Calculated properties

At the AM05 level, post-aragonite calcium carbonate (at a pressure of 8 GPa) shows a directionally averaged hole effective mass (harmonic mean) of 1.321 m_0.
At the HSE06+D3(BJ) level, C₅H₅ClIAs (space group No. 11) (at a pressure of 1 GPa) (remark: doubtful) shows a directionally averaged hole effective mass (harmonic mean) of 2.188 m_0.
According to r2SCAN+D3(BJ), C₄HN₅ (space group No. 14) (uniaxial strain ∥ [100]: +1.5%) has a directionally averaged hole effective mass (harmonic mean) of 5.907 m_0.
At the DFT-PBEsol level, K2PtF6 (space group P-3m1) (remark: doubtful) shows a directionally averaged hole effective mass (harmonic mean) of 4.472 m_0.
At the MS2 level, MgCu₂SiSSe₃ (space group No. 8) shows a directionally averaged hole effective mass (harmonic mean) of 0.540 m_0.
According to DFT-r2SCAN, barium lithium orthosilicate (space group No. 121) ((100)-plane biaxial strain: -2%) (remark: doubtful) has a directionally averaged hole effective mass (harmonic mean) of 1.204 m_0.
At the DFT-r2SCAN level, BaGe₃S₄ (space group No. 65) shows a directionally averaged hole effective mass (harmonic mean) of 0.448 m_0, a polycrystalline shear modulus in the Voigt-Reuss-Hill approximation of 32.50 GPa, a modulus of elasticity (Hill average) of 82.38 GPa, a Poisson's ratio ν_H in the Hill approximation of 0.267 and a longitudinal wave velocity of the polycrystalline aggregate of 4.857 km s⁻¹.
At the SCAN+rVV10 level, Tl₃ClBr₂ (space group No. 164) (remark: doubtful) shows a directionally averaged hole effective mass (harmonic mean) of 0.407 m_0.